With ωB97X-D3(BJ), we obtain for gaseous Ta(C2H5)Br4 a dipole moment of 1.74 D.

Calculations on orthorhombic antipolar ZrO$_2$ (space group No. 61, Pbca) containing tin on 25% of its cation sites (σ = 0, single SQS configuration, Zr$_{24}$Sn$_8$O$_{64}$) with DFT-LDA (remark: not checked against measurements) yield a calculated band gap (counting any defect levels) of 3.3 eV.

With hybrid DFT (HSE06), we obtain for Hf on the Si site adjacent to interstitial H in α-quartz silicon dioxide (total magnetic moment 1 μB for q = 0 and 0 μB for q = -1, metastable configuration at q = -1) (remark: one charge is never the lowest (negative U); one vibration describes it poorly; from an extrapolated curve; such barriers missed their lab check, and real ones can be far lower) a classical capture barrier from the configuration-coordinate curves (hole capture at charge -1) of 2.02 eV.

With harmonic transition-state theory on RPBE//rev-vdW-DF2, we obtain for the elementary step CH$_3$NH* → CH$_2$NH* + H* at the N/Ti-terminated (100) surface of TiN a log10 of the forward rate constant in s⁻¹ (200 °C) of 0.9, a log10 of the forward rate constant in s⁻¹ (300 °C) of 2.8, a log10 of the forward rate constant in s⁻¹ (400 °C) of 4.2 and a log10 of the backward rate constant in s⁻¹ (300 °C, per site at unit coverages) of 11.8.